## non-crystalline InGaZnO4, In atom (bonded to 6 O at 2.13 to 2.21 Å), defect-free, quenched sample 6
DFT-r2SCAN results
remark: such values missed their lab check, which had only other elements; a learned potential made the glass
quadrupole coupling C_Q of ¹¹⁵In: 89 MHz
field-gradient asymmetry η: 0.66

## non-crystalline In2O3, In atom (bonded to 5 O and 1 H; to 6 O without the defect; 1.92 Å from the defect) at an O vacancy holding one H (charge -1; as H on metal; the missing O was bonded to 3 In; nearest metals In at 1.8 Å, In at 1.9 Å, In at 2.2 Å, In at 3.5 Å and In at 3.5 Å)
DFT-r2SCAN results
remark: such values missed their lab check, which had only other elements; a learned potential made the glass; it may ionize in a larger cell; metals trap two of the electrons, and in HSE06 such forms are almost never as stable as charge +1
quadrupole coupling C_Q of ¹¹⁵In: -146 MHz
field-gradient asymmetry η: 0.86

## amorphous In-Ga-Zn oxide (In:Ga:Zn = 4:2:3), In atom (bonded to 6 O at 2.05 to 2.26 Å), defect-free, quenched sample 2
DFT-r2SCAN results
remark: such values missed their lab check, which had only other elements; a learned potential made the glass
quadrupole coupling C_Q of ¹¹⁵In: -123 MHz
field-gradient asymmetry η: 0.70

## amorphous In-Ga-Zn oxide (In:Ga:Zn = 3:1:2), In atom (bonded to 6 O; 2.60 Å from the defect) at interstitial H (charge +1; as a hydroxyl; nearest metals In at 2.6 Å, In at 2.7 Å, In at 2.8 Å, Ga at 2.8 Å and In at 2.9 Å)
HSE06 on r2SCAN geometries results
remark: such values missed their lab check, which had only other elements; a learned potential made the glass
quadrupole coupling C_Q of ¹¹⁵In: -155 MHz

## amorphous In-Ga-Zn oxide (In:Ga:Zn = 1:3:2), In atom (bonded to 5 O; 2.85 Å from the defect) at interstitial H (charge -1; as a hydroxyl; nearest metals Zn at 2.4 Å, Zn at 2.5 Å, Zn at 2.8 Å, In at 2.9 Å and Ga at 2.9 Å)
LAK on r2SCAN geometries results
remark: such values missed their lab check, which had only other elements; a learned potential made the glass; metals trap two of the electrons, and in HSE06 such forms are almost never as stable as charge +1
quadrupole coupling C_Q of ¹¹⁵In: -279 MHz

## amorphous indium-gallium oxide (1:5 In:Ga), In atom (bonded to 5 O; 3.37 Å from the defect) at an O vacancy holding one H (charge -1; as H on metal; the missing O was bonded to 3 Ga; nearest metals Ga at 2.1 Å, Ga at 2.2 Å, Ga at 2.3 Å, Ga at 3.1 Å and Ga at 3.7 Å)
HSE06 on r2SCAN geometries results
remark: such values missed their lab check, which had only other elements; a learned potential made the glass; metals trap two of the electrons, and in HSE06 such forms are almost never as stable as charge +1; includes a lasting rearrangement of the glass; the sign means little, as η is near 1
quadrupole coupling C_Q of ¹¹⁵In: 215 MHz

## amorphous In-Zn oxide (In:Zn = 2:1), In atom (bonded to 6 O at 2.14 to 2.33 Å), defect-free, quenched sample 1
r2SCAN with semicore states results
remark: such values missed their lab check, which had only other elements; a learned potential made the glass
quadrupole coupling C_Q of ¹¹⁵In: -128 MHz

## a-In–Ga–Zn–O with cation ratio In:Ga:Zn = 5:1:6, In atom (bonded to 5 O and 1 H; to 5 O without the defect; 2.13 Å from the defect) at an O vacancy holding two H (charge 0; as two H on metals; the missing O was bonded to 1 In, 1 Ga and 1 Zn; nearest metals Zn at 1.9 Å, Ga at 1.9 Å, In at 2.3 Å, Zn at 3.4 Å and Zn at 3.5 Å)
HSE06 on r2SCAN geometries results
remark: such values missed their lab check, which had only other elements; a learned potential made the glass
quadrupole coupling C_Q of ¹¹⁵In: -184 MHz

## amorphous indium-zinc oxide (5:1 In:Zn), In atom (bonded to 6 O; 2.92 Å from the defect) at interstitial H (charge +1; as a hydroxyl; nearest metals Zn at 2.2 Å, In at 2.5 Å, In at 2.5 Å, Zn at 2.7 Å and In at 2.8 Å)
LAK on r2SCAN geometries results
remark: such values missed their lab check, which had only other elements; a learned potential made the glass
quadrupole coupling C_Q of ¹¹⁵In: 110 MHz

## a-In–Ga–Zn–O with cation ratio In:Ga:Zn = 4:1:1, In atom (bonded to 5 O; 3.96 Å from the defect) at interstitial H (charge -1; as H on metal; nearest metals In at 1.7 Å, In at 2.1 Å, In at 3.1 Å, Ga at 3.2 Å and Ga at 3.4 Å)
LAK on r2SCAN geometries results
remark: such values missed their lab check, which had only other elements; a learned potential made the glass; usually not the lowest form at this charge
quadrupole coupling C_Q of ¹¹⁵In: -223 MHz

## a-In–Ga–Zn–O with cation ratio In:Ga:Zn = 2:1:2, In atom (bonded to 5 O; 2.82 Å from the defect) at an O vacancy (charge +2; the missing O was bonded to 2 In and 1 Zn; nearest metals In at 2.3 Å, In at 2.4 Å, Zn at 2.8 Å, In at 2.8 Å and In at 3.1 Å)
HSE06 on r2SCAN geometries results
remark: such values missed their lab check, which had only other elements; a learned potential made the glass
quadrupole coupling C_Q of ¹¹⁵In: 132 MHz

## a-In–Ga–Zn–O with cation ratio In:Ga:Zn = 2:2:1, In atom (bonded to 6 O at 2.17 to 2.22 Å), defect-free, quenched sample 7
HSE06 on r2SCAN geometries results
remark: such values missed their lab check, which had only other elements; a learned potential made the glass
quadrupole coupling C_Q of ¹¹⁵In: -59 MHz

## a-In–Ga–Zn–O with cation ratio In:Ga:Zn = 1:1:4, In atom (bonded to 6 O; 3.47 Å from the defect) at an O vacancy (charge 0; the missing O was bonded to 1 In, 1 Ga and 1 Zn; nearest metals Ga at 1.4 Å, In at 1.8 Å, Zn at 2.5 Å, In at 3.5 Å and In at 3.5 Å)
DFT-r2SCAN results
remark: such values missed their lab check, which had only other elements; a learned potential made the glass
quadrupole coupling C_Q of ¹¹⁵In: 110 MHz
field-gradient asymmetry η: 0.57

## a-In–Ga–Zn–O with cation ratio In:Ga:Zn = 1:2:1, In atom (bonded to 6 O; 3.54 Å from the defect) at an O vacancy holding two H (charge 0; as two H on metals; the missing O was bonded to 1 Ga and 3 Zn; nearest metals Zn at 1.7 Å, Zn at 1.9 Å, Zn at 1.9 Å, Ga at 2.4 Å and In at 3.5 Å)
HSE06 on r2SCAN geometries results
remark: such values missed their lab check, which had only other elements; a learned potential made the glass; includes a lasting rearrangement of the glass
quadrupole coupling C_Q of ¹¹⁵In: 115 MHz

## amorphous In-Ga-Zn oxide (In:Ga:Zn = 3:2:1), In atom (bonded to 5 O; 3.44 Å from the defect) at an O vacancy holding one H (charge +1; as H on metal; the missing O was bonded to 2 In, 1 Ga and 1 Zn; nearest metals Ga at 1.9 Å, Zn at 2.5 Å, In at 2.7 Å, In at 3.1 Å and In at 3.6 Å)
DFT-r2SCAN results
remark: such values missed their lab check, which had only other elements; a learned potential made the glass
quadrupole coupling C_Q of ¹¹⁵In: 160 MHz
field-gradient asymmetry η: 0.38

## a-In–Ga–Zn–O with cation ratio In:Ga:Zn = 2:1:1, In atom (bonded to 4 O; 3.79 Å from the defect) at an O vacancy (charge +2; the missing O was bonded to 2 In, 1 Ga and 1 Zn; nearest metals Zn at 2.2 Å, Ga at 2.4 Å, In at 2.4 Å, In at 2.6 Å and Zn at 3.5 Å)
LAK on r2SCAN geometries results
remark: such values missed their lab check, which had only other elements; a learned potential made the glass
quadrupole coupling C_Q of ¹¹⁵In: -254 MHz

## a-In–Ga–Zn–O with cation ratio In:Ga:Zn = 1:1:2, In atom (with a share of the trapped electrons; neighbours O at 2.14, 2.14 and 2.29 Å; nearest metal Zn at 2.63 Å; 3.89 Å from the defect) at interstitial H (charge -1; as a hydroxyl; nearest metals Zn at 2.3 Å, Zn at 2.4 Å, In at 2.5 Å, Zn at 2.8 Å and Zn at 3.1 Å)
HSE06 on r2SCAN geometries results
remark: such values missed their lab check, which had only other elements; a learned potential made the glass; metals trap two of the electrons, and in HSE06 such forms are almost never as stable as charge +1
quadrupole coupling C_Q of ¹¹⁵In: -301 MHz
field-gradient asymmetry η: 0.77

## a-In–Ga–Zn–O with cation ratio In:Ga:Zn = 2:3:1, In atom (with a share of the trapped electrons; neighbours O at 2.14, 2.16, 2.17 and 2.28 Å; nearest metal In at 2.95 Å; 1.53 Å from the defect) at an O vacancy holding one H (charge -1; as H on metal; the missing O was bonded to 2 In, 1 Ga and 1 Zn; nearest metals In at 1.5 Å, In at 1.8 Å, In at 2.6 Å, In at 2.8 Å and Ga at 3.4 Å)
DFT-r2SCAN results
remark: such values missed their lab check, which had only other elements; a learned potential made the glass; metals trap two of the electrons, and in HSE06 such forms are almost never as stable as charge +1
quadrupole coupling C_Q of ¹¹⁵In: -95 MHz
field-gradient asymmetry η: 0.78

## a-In–Ga–Zn–O with cation ratio In:Ga:Zn = 2:1:3, In atom (bonded to 6 O at 2.09 to 2.25 Å), defect-free, quenched sample 1
DFT-r2SCAN results
remark: such values missed their lab check, which had only other elements; a learned potential made the glass
quadrupole coupling C_Q of ¹¹⁵In: -144 MHz
field-gradient asymmetry η: 0.35

## amorphous indium-zinc oxide (1:2 In:Zn), In atom (bonded to 5 O and 1 H; to 6 O without the defect; 2.16 Å from the defect) at an O vacancy holding one H (charge +1; as H on metal; the missing O was bonded to 2 In and 2 Zn; nearest metals Zn at 1.9 Å, In at 2.1 Å, In at 2.3 Å, Zn at 2.9 Å and Zn at 3.5 Å)
HSE06 on r2SCAN geometries results
remark: such values missed their lab check, which had only other elements; a learned potential made the glass
quadrupole coupling C_Q of ¹¹⁵In: 106 MHz

## amorphous In-Ga oxide (In:Ga = 1:1), In atom (bonded to 5 O at 2.06 to 2.15 Å), defect-free, quenched sample 1
DFT-r2SCAN results
remark: such values missed their lab check, which had only other elements; a learned potential made the glass
quadrupole coupling C_Q of ¹¹⁵In: 260 MHz
field-gradient asymmetry η: 0.66

## a-In–Ga–Zn–O with cation ratio In:Ga:Zn = 5:1:3, In atom (bonded to 6 O at 2.07 to 2.41 Å), defect-free, quenched sample 4
DFT-r2SCAN results
remark: such values missed their lab check, which had only other elements; a learned potential made the glass
quadrupole coupling C_Q of ¹¹⁵In: -166 MHz
field-gradient asymmetry η: 0.81

## a-In–Ga–Zn–O with cation ratio In:Ga:Zn = 3:1:1, In atom (bonded to 6 O; 3.57 Å from the defect) at an O vacancy holding one H (charge +1; as H on metal; the missing O was bonded to 2 In and 1 Ga; nearest metals Ga at 1.6 Å, In at 2.2 Å, In at 2.6 Å, In at 3.2 Å and In at 3.6 Å)
LAK on r2SCAN geometries results
remark: such values missed their lab check, which had only other elements; a learned potential made the glass
quadrupole coupling C_Q of ¹¹⁵In: -166 MHz

## amorphous indium-gallium oxide (1:2 In:Ga), In atom (with a share of the trapped electrons; neighbours O at 2.13, 2.24 and 2.28 Å; nearest metal In at 2.94 Å; 1.91 Å from the defect) at an O vacancy (charge 0; the missing O was bonded to 4 In; nearest metals In at 1.9 Å, In at 2.1 Å, In at 2.2 Å, Ga at 3.3 Å and In at 3.6 Å)
LAK on r2SCAN geometries results
remark: such values missed their lab check, which had only other elements; a learned potential made the glass
quadrupole coupling C_Q of ¹¹⁵In: -250 MHz
field-gradient asymmetry η: 0.71